DFT results

| compound | symmetry | case | functional | remark | net magnetization [Bohr magnetons per atom] |
|---|---|---|---|---|---|
| Al2CoNi2Pt | P4mm | - | HSE06 | - | 0.35 |
| MnCoPt2Ni2 | P2/m | (110) surface, 13.7 Å film | r²SCAN | - | 1.38 |
| CrMo2NPd | P4/mmm | - | LDA | - | 0.21 |
| FeAl | Imma | - | MS-PBEl | - | 1.02 |
| GeMn6Si | Pm-3 | - | HSE06 | doubtful: the result may owe much to the strain of another method's geometry | 2.66 |
| Co8Fe4SiGe3 | Pm-3m | - | GGA-PBEsol | - | 1.25 |
| Co3CuMgY | R3m | - | LAK | - | 0.59 |
| trirutile NiO6Ta2 | - | (001) surface, 4.5-Å-thick slab | GGA-PBEsol | - | 0.22 |
| HoO4V | I41/amd | (100) surface, 7.1-Å-thick slab | PBEsol+U+SOC | - | 0.65 |
| TaRhCoZn | F-43m | (110) surface, 4.2 Å film | LDA | - | 0.00 |
| Cd2Pr | - | slab model of the (10-10) surface, film thickness ~9 Å | MGGAC | - | 1.01 |
| Mn2Cr3AlSe8 | R-3m | - | LDA | - | 1.36 |
| AlMn2W | Fm-3m | (110) surface, 6.2-Å-thick slab | GGA-PBEsol | - | 0.63 |
| CoIn | P6/mmm | (10-11) surface, 10.4-Å-thick slab | HISS | - | 0.87 |
| GdP | - | slab model of the (001) surface, t ≈ 8 Å, outermost Gd atoms replaced with La | WC | - | 1.16 |
| CoFeNi3 | R3m | (11-20) surface, 8.6-Å-thick slab | LDA | - | 1.25 |
| Cu2GdGe2 | I4/mmm | - | HSE06 | - | 1.41 |
| Co3NiTi8 | C2/m | - | HSE06 | - | 0.20 |
| GeMnSc | P4/nmm | - | r²SCAN | - | 0.82 |
| Ni3In | P63/mmc | (10-10) surface, 13.7 Å film | BEEF-vdW | - | 0.13 |
| EuHCl | P4/nmm | - | HSE06 | - | 2.33 |
| Co3Ni3V | P63/m | (10-10) surface, 11.4-Å-thick slab | GGA-PBEsol | - | 0.68 |
| CrFe10Pd4V | Cmmm | - | GGA-PBEsol | doubtful | 1.27 |
| Ni4Pd4Pt | I4/mmm | (110) surface, 11.3-Å-thick slab | r²SCAN | - | 0.59 |
| CrKO6Os | P312 | - | r²SCAN | not the ground state | 0.33 |
| CoNaNi2O6 | C2/m | (010) surface, 12.5-Å-thick slab | GGA-PBEsol | - | 0.13 |
| VSiSb | P4/nmm | (100) surface, 8.8 Å film | r²SCAN+rVV10 | - | 0.27 |
| BaLaNiO6Ru | I-4 | - | HSE06 | - | 0.50 |
| CaCo4In6 | I-42m | (100) surface, 9.9 Å film | GGA-PBEsol | - | 0.31 |
| BiO6Pb2Ru | - | slab model of the (001) surface, thickness t ≈ 8 Å (ordered-cell indices) | LDA | not the ground state | 0.25 |
| MoBiO4 | Pnc2 | (010) surface, 8.1 Å film | r²SCAN | - | 0.17 |
| Cs2CrF6 | Fm-3m | - | HSE06 | - | 0.22 |